First-principles data

Task: estimate the DD-PBE0 on HSE06 geometries result for a Bi-on-Al substitution in sapphire (aluminum(III) oxide) (charge +1, spin 1/2, about C3 symmetry, nucleus: Al with 6 O at 1.84 to 2.01 Å, 2.93 Å from the atom with the most spin).
Answer: ²⁷Al quadrupolar coupling constant 4.05 MHz and spin density integrated over the atom's Voronoi cell -0.001 electrons

Q: What does r²SCAN on HSE06 geometries give for an Y-on-Al substitution next to a Ti-on-Al substitution in wurtzite aluminium nitride (space group P6_3mc) (charge -1, spin 1, about Cs symmetry, nucleus: Al with 4 N at 1.83 to 1.91 Å, 3.17 Å from the atom with the most spin, mean of 2 alike)?
A: The ²⁷Al quadrupolar coupling constant is -3.69 MHz and the spin density integrated over the atom's Voronoi cell is 0.010 electrons.